HgCd2Zn3Te6 [P3m1]
functional: DFT-PBEsol
conduction-band effective mass: 0.04 m0

cubic Ag6Mg2B [#225], lattice parameters set to Mg2Pt6B values
functional: DFT (r2SCAN)
electronic density of states near the Fermi level (within about 0.2 eV): 0.227 states/eV per atom

trigonal AlGaTeS [#156]
functional: PET-OMAD-S+D3(BJ) (machine-learned potential)
elastic stiffness constant C11: 87.43 GPa
elastic stiffness constant C12: 31.11 GPa
elastic stiffness constant C13: 18.76 GPa
elastic stiffness constant C33: 49.95 GPa
elastic stiffness constant C44: 5.04 GPa

tetragonal AlFe2Si [#123], -3.6% (100) biaxial strain, out-of-plane dimension fixed
functional: DFT-PBEsol
remark: without LO-TO splitting
highest optical phonon frequency at Γ: 453 1/cm